Sr3Ti2VO9 in C2/m; r²SCAN+U; effective mass of holes in a direction inclined at 18° to [101̄] 2.0 mₑ; hole effective mass along [010] 2.3 mₑ
K4RhIr3S8 in R-3m; DFT-r2SCAN; in-plane (ab) hole effective mass 0.99 mₑ; effective mass of holes in the c direction 2.0 mₑ
CsAcO2 in R-3m; DFT-r2SCAN; in-plane (ab) hole effective mass 0.99 mₑ; effective mass of holes in the c direction 1.4 mₑ
NaTlFeBr₅ in C2/c, No. 15; r²SCAN+U+rVV10; hole effective mass along [010] 10 mₑ; valence-band hole effective mass at an angle of 16° to the reciprocal axis a* 12 mₑ; hole effective mass at 16 degrees from the crystallographic c direction 21 mₑ
Ra₃CdGe₂O₈ in P3̄m1, No. 164; DFT-r2SCAN; in-plane (ab) hole effective mass 5.1 mₑ; effective mass of holes in the c direction 2.7 mₑ
AgBiO₂ in C2/m, No. 12; DFT-r2SCAN; hole eff. mass (23° from ab-plane normal) 1.8 mₑ; hole effective mass along [010] 2.7 mₑ; effective mass of holes in a direction inclined at 4° to [101̄] 3.8 mₑ
C₈H₁₀ in P2₁/c, No. 14; r²SCAN+rVV10; hole effective mass at 2 degrees from the crystallographic c direction 4.0 mₑ; hole effective mass along [010] 26 mₑ; valence-band hole effective mass at an angle of 2° to the reciprocal axis a* 31 mₑ
BiInSe₃ in Cmc2₁, No. 36; r²SCAN+rVV10; effective mass of holes in the a direction 0.43 mₑ; effective mass of holes in the c direction 0.60 mₑ; hole effective mass along [010] 1.4 mₑ
RbLiSnS₂ in C2/m, No. 12; r²SCAN+rVV10; effective mass of holes in a direction inclined at 26° to [101] 0.83 mₑ; effective mass of holes in a direction inclined at 3° to [101̄] 3.3 mₑ; hole effective mass along [010] 3.9 mₑ
TbZnPO in R-3m; DFT-r2SCAN; in-plane (ab) hole effective mass 0.33 mₑ; effective mass of holes in the c direction 4.2 mₑ
K2FeSnCl6 in P-1; r²SCAN+U+rVV10; hole effective mass at 10° from the b axis 1.0 mₑ; effective hole mass along a direction 19° from the a axis 1.8 mₑ; hole eff. mass (2° from ab-plane normal) 13 mₑ
ScZn₃P₃ in P6₃/mmc, No. 194; DFT-r2SCAN; in-plane (ab) hole effective mass 0.31 mₑ; effective mass of holes in the c direction 0.73 mₑ